Computed values

CCSD(T)//ωB97X-D3(BJ) run on Cl⁻ formation from gaseous CrO2Cl2 by electron-induced ion-pair dissociation, leaving CrO2Cl⁺ (remark: not checked against measurements; some of this molecule's thresholds have a large triples correction) finished: thermodynamic threshold energy at 0 K = 10.00 eV
PBE0-D3(BJ)//ωB97X-D3(BJ) run on the gas-phase ion-pair formation e⁻ + RhO → Rh⁺ + O⁻ + e⁻ (remark: not checked against measurements; an atom's spin-orbit lowering may be too small) finished: thermodynamic threshold energy at 0 K = 10.12 eV
ωB97M-V//ωB97X-D3(BJ) run on electron-impact fragmentation of (CF3)2CHOH gas into the positive ion CF3CHOH⁺ and the negative ion CF3⁻, parent molecule: hexafluoroisopropanol (remark: not checked against measurements) finished: thermodynamic threshold energy at 0 K = 10.17 eV
ωB97M-V//ωB97X-D3(BJ) run on reaction Mo(CO)5(OH2)(g) + e⁻ → Mo(CO)4(OH2)⁺(g) + CO(g) + 2e⁻ (remark: not checked against measurements; far from the other functionals) finished: thermodynamic threshold energy at 0 K = 8.46 eV